{"compound": "m-HfO2", "system": "aluminum replacing hafnium next to niobium replacing hafnium, charge -1, spin 1/2, about C1 symmetry, nucleus: O with 2 Hf at 2.04 to 2.11 Å and 1 Nb at 2.06 Å, 2.06 Å from the atom with the most spin", "method": "r²SCAN on HSE06 geometries", "e²qQ/h for ¹⁷O [MHz]": -1.34, "spin density integrated over the atom's Voronoi cell [electrons]": 0.027}